formula & space group & system & functional & result \\
\hline
AgInSn & P2/m, no. 10 & - & PBEsol & density of states within about 0.2 eV of the Fermi level 0.362 states/eV per atom; shear modulus (Hill average) 18.61 GPa; Young's modulus (Hill average) 50.81 GPa; Drude plasma energy (mean over directions) 7.087 eV; resistivity times mean free path, ρλ (mean over directions) 10.88 10⁻¹⁶ Ω m²; Poisson's ratio (Hill average) 0.365 \\
Hf$_3$VC$_4$ & Pm$\bar{3}$m, no. 221 & - & HSE06 & volume 12 Å³ per atom \\
RbPtF$_6$ & R$\bar{3}$m, no. 166 & - & PBEsol & formation energy -1.8 eV per atom \\
Mg2Ge2PN3 & C2 & - & r2SCAN & volume 14 Å³ per atom \\
Ruddlesden-Popper Sr2TiO4 & I4/mmm & +0.5% biaxial strain in the (110) plane & SCAN+rVV10 & energy relative to the unstrained cell 0.457 meV/atom; mean in-plane stress, positive in tension 1.388 GPa \\
BeSiP2 & I-42d & - & PET-OMAD-S (machine-learned potential) & bulk modulus 93 GPa \\
YRh & Pm$\bar{3}$m, no. 221 & with the lattice vectors of ScRh & PBEsol & mean distance to the nearest neighbour 2.761 Å; mean distance from the Y site to its 8 nearest neighbours 2.761 Å \\
MgGa$_2$Se$_4$ & R$\bar{3}$m, no. 166 & - & r²SCAN+D3(BJ) & mean electron effective mass 0.14 electron masses \\
Sc$_2$C & R$\bar{3}$m, no. 166 & - & PBEsol & volume 17 Å³ per atom \\
CdZn$_3$S$_4$ & P$\bar{4}$m2, no. 115 & - & r2SCAN & volume 21 Å³ per atom \\
Sr$_3$Sc$_4$O$_9$ & R$\bar{3}$, no. 148 & - & GW (G0W0@HSE06) & computed smallest direct gap 5.704 eV \\
Pb$_2$Ge$_3$ & R3m, no. 160 & with the lattice vectors of Sn$_2$Ge$_3$ & LDA & density of states within about 0.2 eV of the Fermi level 0.139 states/eV per atom \\